First-principles data

| Formula | Space group | Case | Functional | Maximum first-shell Mn–neighbour separation r_max [Å] | Strain along the (010) plane normal [%] |
|---|---|---|---|---|---|
| BaMnSO | P21/m | -1% equibiaxial strain in (010) | HSE06 hybrid DFT | 1.988 | 0.360 |